Calculated properties

According to HSE06, Ge on Si's site next to interstitial K in α-quartz SiO2 (space group P3221) (charge 0, spin 1/2, about C1 symmetry, nucleus: K with 8 O at 2.43 to 2.88 Å, part of the defect, 3.09 Å from the atom with the most spin) (remark: this charge is never the stable one) has a quadrupole coupling constant C_Q of ³⁹K of -4.78 MHz, a η_Q of 0.70 and a local spin population from Voronoi analysis of 0.001 electrons.